Computed values

rhombohedral perovskite lanthanum aluminum oxide, complex of Ca replacing La and a vacancy on the O sublattice, lowest-energy structure taken separately for each charge / HSE06 hybrid DFT (remark: rough, as the host's stress is far from linear; not checked against measurements) / Ω_rel for q = +1 with EF at the valence-band maximum: -2.5 Å³ / relaxation volume for q = +1, EF at the CBM: -3.9 Å³ / sensitivity of the defect formation energy to biaxial tensile strain in the (001) plane, charge state +1, electron chemical potential at the VBM: 46 meV/% / strain derivative of the defect formation energy for uniaxial stress along [100] (tensile strain positive), charge state +1, EF at the VBM, minimum over defect orientations: -14 meV/% / max. dE_f/dε over orientations (uniaxial stress ∥ [100], tensile ε > 0, q = +1, EF = E_VBM): 22 meV/%
ferroelectric orthorhombic hafnium dioxide, complex of Ta replacing Hf and a H interstitial, lowest-energy structure taken separately for each charge / r2SCAN meta-GGA (remark: the pair may not be bound; not checked against measurements) / Ω_rel for q = +2 with EF at the valence-band maximum: -1.2 Å³ / relaxation volume for q = +2, EF at the CBM: 2.4 Å³ / sensitivity of the defect formation energy to biaxial tensile strain in the (001) plane, charge state +2, electron chemical potential at the VBM: 19 meV/% / slope of defect formation energy vs. tensile strain, uniaxial stress along [100], charge +2, Fermi level at the valence band edge: -42 meV/%
baddeleyite (zirconium oxide), complex of N replacing O and Y replacing Zr, lowest-energy structure taken separately for each charge / r2SCAN meta-GGA (remark: not checked against measurements) / Ω_rel for q = +1 with EF at the valence-band maximum: 9.9 Å³ / relaxation volume for q = +1, EF at the CBM: 10.0 Å³
aluminium [Fm-3m], interstitial I (I_i) diffusion, resting state I_Al plus kicked-out Al, rate-limiting saddle of three-dimensional migration, CN = 6 Al, off-lattice host Al / r2SCAN meta-GGA (remark: rough, from a coarse k-mesh) / relaxation volume: 52.0 Å³
Ti2AlN [P63/mmc], B migration by the interstitial mechanism, at the highest saddle for diffusion within the (001) plane, B next to 3 Al and 2 Ti / r2SCAN meta-GGA (remark: rough, from a coarse k-mesh) / relaxation volume: 4.8 Å³
theta-aluminium oxide, complex of Be replacing Al and a vacancy on the Al sublattice, ground-state configuration along the migration path / DFT (PBEsol) (remark: the pair may not be bound; a rival form or path lies close; not checked against measurements) / Ω_rel for q = -4 with EF at the valence-band maximum: -3.8 Å³ / relaxation volume for q = -4, EF at the CBM: -32.5 Å³
cubic indium sesquioxide, complex of Ge replacing In and Zn replacing In, lowest-energy structure taken separately for each charge / r2SCAN meta-GGA (remark: not checked against measurements) / V_rel (q = 0): -14.5 Å³ / (dE_f/dε_∥)_min over orientations, (001) biaxial strain, tension positive, q = 0: 136 meV/% / largest (most positive or least negative) strain derivative of the formation energy among defect orientations, (001) biaxial tension, q = 0: 164 meV/% / lowest slope of formation energy vs. tensile strain among defect orientations, uniaxial stress along [110], charge 0: 29 meV/% / strain derivative of the defect formation energy for uniaxial stress along [110] (tensile strain positive), charge state 0, maximum over defect orientations: 83 meV/%
Mo3Si [Pm-3n], N trapped at a vacancy of Mo, N next to 1 Si and 3 Mo / r2SCAN meta-GGA (remark: rough, from a coarse k-mesh) / relaxation volume: -3.2 Å³
wurtzite gallium mononitride [P6_3mc], complex of Li replacing Ga and Si replacing Ga, lowest-energy structure taken separately for each charge / HSE06 hybrid DFT (remark: not checked against measurements) / Ω_rel for q = -1 with EF at the valence-band maximum: -4.6 Å³ / relaxation volume for q = -1, EF at the CBM: -10.7 Å³ / sensitivity of the defect formation energy to biaxial tensile strain in the (001) plane, charge state -1, electron chemical potential at the VBM: 111 meV/% / strain derivative of the defect formation energy for uniaxial stress along [100] (tensile strain positive), charge state -1, EF at the VBM, minimum over defect orientations: 37 meV/% / max. dE_f/dε over orientations (uniaxial stress ∥ [100], tensile ε > 0, q = -1, EF = E_VBM): 38 meV/%
diamond cubic elemental silicon [Fd-3m], complex of a substitutional Se atom and a substitutional Se atom, lowest-energy structure taken separately for each charge / HSE06 hybrid DFT / Ω_rel for q = +2 with EF at the valence-band maximum: 11.8 Å³ / relaxation volume for q = +2, EF at the CBM: 6.1 Å³ / sensitivity of the defect formation energy to biaxial tensile strain in the (001) plane, charge state +2, electron chemical potential at the VBM: -91 meV/% / strain derivative of the defect formation energy for uniaxial stress along [110] (tensile strain positive), charge state +2, EF at the VBM, minimum over defect orientations: -102 meV/% / max. dE_f/dε over orientations (uniaxial stress ∥ [110], tensile ε > 0, q = +2, EF = E_VBM): 17 meV/%
zircon-type hafnium(IV) silicate, complex of Al replacing Si and a vacancy on the O sublattice, lowest-energy structure taken separately for each charge / r2SCAN meta-GGA (remark: the pair may not be bound; not checked against measurements) / Ω_rel for q = -1 with EF at the valence-band maximum: 0.8 Å³ / relaxation volume for q = -1, EF at the CBM: -3.1 Å³ / sensitivity of the defect formation energy to biaxial tensile strain in the (001) plane, charge state -1, electron chemical potential at the VBM: 21 meV/% / strain derivative of the defect formation energy for uniaxial stress along [100] (tensile strain positive), charge state -1, EF at the VBM, minimum over defect orientations: -4 meV/% / max. dE_f/dε over orientations (uniaxial stress ∥ [100], tensile ε > 0, q = -1, EF = E_VBM): 24 meV/%
zinc-blende ZnS [F-43m], interstitial Au, in the lowest form on its migration path / HSE06 hybrid DFT (remark: not checked against measurements) / Ω_rel for q = +1 with EF at the valence-band maximum: 29.5 Å³ / relaxation volume for q = +1, EF at the CBM: 39.6 Å³
cubic Sc2O3 [Ia-3], interstitial In, in the lowest form on its migration path / HSE06 hybrid DFT (remark: a rival form or path lies close; not checked against measurements) / Ω_rel for q = +1 with EF at the valence-band maximum: 18.4 Å³ / relaxation volume for q = +1, EF at the CBM: 19.7 Å³
zinc-blende gallium monoarsenide, Mo interstitial, lowest-energy structure taken separately for each charge / DD-r2SCAN / Ω_rel for q = +2 with EF at the valence-band maximum: 13.4 Å³ / relaxation volume for q = +2, EF at the CBM: 49.9 Å³ / sensitivity of the defect formation energy to biaxial tensile strain in the (001) plane, charge state +2, electron chemical potential at the VBM: -71 meV/% / strain derivative of the defect formation energy for uniaxial stress along [110] (tensile strain positive), charge state +2, EF at the VBM, minimum over defect orientations: -40 meV/% / max. dE_f/dε over orientations (uniaxial stress ∥ [110], tensile ε > 0, q = +2, EF = E_VBM): -30 meV/%
4H-SiC [P63mc], B on Si's site next to Ga on Si's site, in its lowest form at each charge / DD-r2SCAN (remark: not checked against measurements) / Ω_rel for q = -1 with EF at the valence-band maximum: -1.8 Å³ / relaxation volume for q = -1, EF at the CBM: -2.3 Å³ / sensitivity of the defect formation energy to biaxial tensile strain in the (001) plane, charge state -1, electron chemical potential at the VBM: 105 meV/% / strain derivative of the defect formation energy for uniaxial stress along [100] (tensile strain positive), charge state -1, EF at the VBM, minimum over defect orientations: 17 meV/% / max. dE_f/dε over orientations (uniaxial stress ∥ [100], tensile ε > 0, q = -1, EF = E_VBM): 60 meV/%
germanium-I, complex of a substitutional Bi atom and a substitutional C atom, lowest-energy structure taken separately for each charge / r2SCAN meta-GGA / Ω_rel for q = -1 with EF at the valence-band maximum: -2.2 Å³ / relaxation volume for q = -1, EF at the CBM: -9.6 Å³ / sensitivity of the defect formation energy to biaxial tensile strain in the (001) plane, charge state -1, electron chemical potential at the VBM: 13 meV/% / strain derivative of the defect formation energy for uniaxial stress along [110] (tensile strain positive), charge state -1, EF at the VBM, minimum over defect orientations: -41 meV/% / max. dE_f/dε over orientations (uniaxial stress ∥ [110], tensile ε > 0, q = -1, EF = E_VBM): 53 meV/%
zinc-blende aluminium arsenide, complex of O replacing As and a vacancy on the Al sublattice, lowest-energy structure taken separately for each charge / HSE06 hybrid DFT (remark: not checked against measurements) / Ω_rel for q = -2 with EF at the valence-band maximum: -34.1 Å³ / relaxation volume for q = -2, EF at the CBM: -27.4 Å³ / sensitivity of the defect formation energy to biaxial tensile strain in the (001) plane, charge state -2, electron chemical potential at the VBM: 169 meV/% / strain derivative of the defect formation energy for uniaxial stress along [110] (tensile strain positive), charge state -2, EF at the VBM, minimum over defect orientations: 51 meV/% / max. dE_f/dε over orientations (uniaxial stress ∥ [110], tensile ε > 0, q = -2, EF = E_VBM): 114 meV/%
wurtzite aluminium nitride [P6_3mc], complex of Ca replacing Al and Zr replacing Al, lowest-energy structure taken separately for each charge / DD-r2SCAN (remark: not checked against measurements) / Ω_rel for q = +1 with EF at the valence-band maximum: 20.1 Å³ / relaxation volume for q = +1, EF at the CBM: 27.1 Å³ / sensitivity of the defect formation energy to biaxial tensile strain in the (001) plane, charge state +1, electron chemical potential at the VBM: -437 meV/% / strain derivative of the defect formation energy for uniaxial stress along [100] (tensile strain positive), charge state +1, EF at the VBM, minimum over defect orientations: -174 meV/% / max. dE_f/dε over orientations (uniaxial stress ∥ [100], tensile ε > 0, q = +1, EF = E_VBM): -143 meV/%
cubic Y2O3 [Ia-3], Ca on Y's site next to Ca on Y's site, in its lowest form at each charge / r2SCAN meta-GGA (remark: not checked against measurements) / V_rel (q = 0): 7.0 Å³ / (dE_f/dε_∥)_min over orientations, (001) biaxial strain, tension positive, q = 0: -183 meV/% / largest (most positive or least negative) strain derivative of the formation energy among defect orientations, (001) biaxial tension, q = 0: -1 meV/% / lowest slope of formation energy vs. tensile strain among defect orientations, uniaxial stress along [110], charge 0: -87 meV/% / strain derivative of the defect formation energy for uniaxial stress along [110] (tensile strain positive), charge state 0, maximum over defect orientations: 29 meV/%
cubic boron monoarsenide [F-43m], C interstitial, ground-state configuration along the migration path / HSE06 hybrid DFT (remark: not checked against measurements) / Ω_rel for q = -2 with EF at the valence-band maximum: 11.1 Å³ / relaxation volume for q = -2, EF at the CBM: 13.3 Å³
HfZrO4 [Pc], Sc on Hf's site next to Ta on Hf's site, an ordered alloy, in its lowest form at each charge / HSE06 hybrid DFT (remark: not checked against measurements) / Ω_rel for q = -1 with EF at the valence-band maximum: -0.8 Å³ / relaxation volume for q = -1, EF at the CBM: -2.6 Å³
Au [Fm-3m], interstitial B next to a vacancy of Au / r2SCAN meta-GGA (remark: another form has nearly the same energy) / ΔV_rel, 216-site supercell: 3.7 Å³ / minimum interatomic distance between the defect atom and Au: 2.12 angstrom / d(B–vac): 2.16 angstrom / net atomic charge of the B defect atom from Bader analysis: 0.55 e
beta-gallia, complex of Al replacing Ga and Mg replacing Ga, lowest-energy structure taken separately for each charge / HSEsol (remark: not checked against measurements) / V_rel (q = 0): 0.5 Å³
zinc-blende CdTe [F-43m], interstitial O, in the lowest form on its migration path / DFT (PBEsol) (remark: a rival form or path lies close; not checked against measurements) / V_rel (q = 0): 13.8 Å³